DFT results

crystal  symmetry  system  functional  density of states within about 0.4 eV of the Fermi level [states/eV per atom]
C15 TiCo<sub>2</sub>  Fd-3m, #227  point defect Al<sub>Ti</sub>, 1 out of 8  r²SCAN+rVV10  1.318